First-principles data

DFT (r2SCAN) predicts that the (117) facet of orthorhombic BaAu2As4 (Fddd) has a surface energy γ of 0.48 J m⁻².

DFT (r2SCAN) gives the (0001) surface of Zr2Ga3C4 (P63/mmc) a surface energy γ of 0.74 J m⁻².

r2SCAN+rVV10 predicts that the (310) surface of antiperovskite Sc3AlC (Pm-3m) has a surface energy γ of 2.06 J m⁻².

DFT (r2SCAN) predicts that the (101) facet of defect chalcopyrite MnGa2S4 (remark: may be polar) has a surface energy γ of 0.62 J m⁻².

r2SCAN+rVV10 predicts that the (0001) facet of rhombohedral Pb2Sn2SbP2 (R-3m) has a surface energy γ of 0.35 J m⁻².

DFT (r2SCAN) gives the (10-11) surface of ZrTi3 (P63/mmc) a surface energy γ of 2.07 J m⁻².

DFT (r2SCAN) gives the (10-1) surface of BeP2 (C2/c) a surface energy γ of 1.08 J m⁻².

DFT (r2SCAN) predicts that the (10-13) facet of hexagonal Pt2B (P6_3/mmc) has a surface energy γ of 1.28 J m⁻².

DFT (r2SCAN) predicts that the (100) facet of triclinic Li3InNb8O22 (P1) has a surface energy γ of 0.84 J m⁻².

DFT (r2SCAN) gives the (110) facet of monoclinic Hf2Ni7 (C2/m) (ISPIN = 1) a surface energy γ of 2.53 J m⁻².

r2SCAN+rVV10 gives the (100) facet of orthorhombic Mg4Hg11VS16 (Fmm2) a surface energy γ of 0.47 J m⁻².

DFT (r2SCAN) gives the (10-14) facet of rhombohedral LuGa(BO3)2 (R-3) a surface energy γ of 0.90 J m⁻².

DFT (r2SCAN) predicts that the (210) facet of orthorhombic BaY2ZnO5 (Pnma) has a surface energy γ of 1.19 J m⁻².

r2SCAN+rVV10 gives the (210) facet of wurtzite-derived ZnTiN2 (remark: may be polar) a surface energy γ of 2.07 J m⁻².

DFT (r2SCAN) predicts that the (010) facet of orthorhombic Th2Cu2Tl (Cmmm) has a surface energy γ of 1.09 J m⁻².

DFT (r2SCAN) predicts that the (041) surface of YNi4Pt (Cmmm) has a surface energy γ of 2.08 J m⁻².

DFT (r2SCAN) gives the (40-1) surface of Nb3Be2B4 (C2/m) a surface energy γ of 2.90 J m⁻².

DFT (PBEsol) gives the (10-10) facet of hexagonal K2Ni12As7 (P-6) (ISPIN = 1) a surface energy γ of 0.65 J m⁻².

DFT (r2SCAN) gives the (211) facet of tetragonal CaMg8Pd4 (I4/mmm) a surface energy γ of 1.00 J m⁻².

DFT (r2SCAN) gives the (130) surface of LaMg2Pd (Cmcm) a surface energy γ of 0.96 J m⁻².

r2SCAN+U predicts that the (001) facet of monoclinic Na2MnCr2O6 (C2/m) (remark: may be polar) has a surface energy γ of 1.77 J m⁻².

DFT (PBEsol) gives the (110) facet of tetragonal HfZrC2 (P4/mmm) a surface energy γ of 1.88 J m⁻².

DFT (r2SCAN) predicts that the (331) facet of cubic NpNi4Pt (F-43m) has a surface energy γ of 1.89 J m⁻².

r2SCAN+U predicts that the (111) facet of monoclinic Na2Mn(SO4)2 (C2/c) (remark: perhaps lowered by a distortion) has a surface energy γ of 0.39 J m⁻².

DFT (r2SCAN) predicts that the (100) facet of monoclinic Na2TlGdCl6 (P2_1) has a surface energy γ of 0.20 J m⁻².

r2SCAN+rVV10 predicts that the (10-11) surface of ZnAl10O16 (R3m) (remark: may be polar) has a surface energy γ of 1.96 J m⁻².

DFT (r2SCAN) predicts that the (010) surface of Y3Ni2Ge3 (Cmcm) (no spin) has a surface energy γ of 1.00 J m⁻².

DFT (r2SCAN) gives the (310) surface of Ti4VN4 (I4/m) a surface energy γ of 1.74 J m⁻².

DFT (r2SCAN) predicts that the (211) facet of cubic CuPt5S8 (F-43m) (remark: perhaps lowered by a distortion) has a surface energy γ of 0.76 J m⁻².

DFT (r2SCAN) predicts that the (11-2) facet of monoclinic ScHf5N4 (C2/m) has a surface energy γ of 1.68 J m⁻².

r2SCAN+rVV10 gives the (010) facet of orthorhombic K3SeI (Pnma) a surface energy γ of 0.23 J m⁻².

r2SCAN+rVV10 gives the (0001) facet of rhombohedral TlErTe2 (R-3m) (remark: may be polar) a surface energy γ of 0.72 J m⁻².